1. Zr4SiAs (P4/mcc): DFT (r2SCAN) permittivity at 633 nm (ε1) 0.47, permittivity at 633 nm (ε2) 22